At the PBEsol level, HfZrMo2N4 (Pmm2) (-2% biaxial strain in the (001) plane) shows a calculated band gap of 0.00 eV.
According to HSE06+D3(BJ), GaInO3 (R-3, No. 148) (-0.8% uniaxial strain along [0001]) has a calculated band gap of 3.46 eV. Measurements on unstrained GaInO3 (β-Ga2O3 type, C2/m) find a band gap of 3.3 eV (approximate).